Simulation summary

We ran r²SCAN on a substitutional P impurity at the As site in gallium arsenide GaAs (neutral) and found that its on-site IFC of P (isotropic) is 11.7 eV/Å². When a substitutional P impurity at the Ga site in zinc indium gallium oxide ZnInGaO4 (space group R3m) (ordered model, charge +2) is calculated with HSE06 (remark: its small supercell probably lowers the symmetry), the smallest eigenvalue of the on-site force-constant matrix of P is 20.2 eV/Å², the on-site force constant of P along the intermediate principal axis is 53.2 eV/Å² and the largest eigenvalue of the on-site force-constant matrix of P is 53.4 eV/Å². We ran HSE06 on P on N's site in beta-Si3N4 (space group P63/m) (6h N site, charge +1, 1 unpaired electron) (remark: its small supercell probably lowers the symmetry) and found that its smallest eigenvalue of the on-site force-constant matrix of P is 2.2 eV/Å², its on-site force constant of P along the intermediate principal axis is 29.5 eV/Å² and its largest eigenvalue of the on-site force-constant matrix of P is 34.0 eV/Å². We ran HSE06 on P on Ga's site in zinc-blende GaSb (space group F-43m) (neutral) (remark: rough, as its electronic state depends on the k-points; the force constants are rough) and found that its smallest eigenvalue of the on-site force-constant matrix of P is 6.5 eV/Å², its on-site force constant of P along the intermediate principal axis is 6.5 eV/Å² and its largest eigenvalue of the on-site force-constant matrix of P is 7.7 eV/Å². When interstitial P in 3C-SiC (space group F-43m) (charge +5) is calculated with r²SCAN, the smallest eigenvalue of the on-site force-constant matrix of P is 19.1 eV/Å², the on-site force constant of P along the intermediate principal axis is 32.9 eV/Å² and the largest eigenvalue of the on-site force-constant matrix of P is 35.7 eV/Å². When a substitutional P impurity at the As site in aluminum arsenide AlAs (neutral) is calculated with r²SCAN, the on-site IFC of P (isotropic) is 11.4 eV/Å². When P on O's site in MgO (space group Fm-3m) (neutral, 1 unpaired electron) is calculated with HSE06, the smallest eigenvalue of the on-site force-constant matrix of P is 17.7 eV/Å², the on-site force constant of P along the intermediate principal axis is 21.7 eV/Å² and the largest eigenvalue of the on-site force-constant matrix of P is 21.7 eV/Å². When P on Zn's site in wurtzite ZnO (space group P63mc) (charge +3) is calculated with PBEsol, the smallest eigenvalue of the on-site force-constant matrix of P is 49.5 eV/Å², the on-site force constant of P along the intermediate principal axis is 50.8 eV/Å² and the largest eigenvalue of the on-site force-constant matrix of P is 50.8 eV/Å².